Computed values

- gaseous GeFBr3⁻, doublet, anion of: tribromofluorogermane: ωB97X-D3(BJ) d(Ge–F) 1.763 Å, shortest center-to-ligand Ge-Br distance 2.402 Å, center-to-ligand d_max(Ge–Br) 2.500 Å, min ∠Br-Ge-Br 109 deg, largest Br–Ge–Br bond angle 138 deg, smallest Br–Ge–F bond angle 96 deg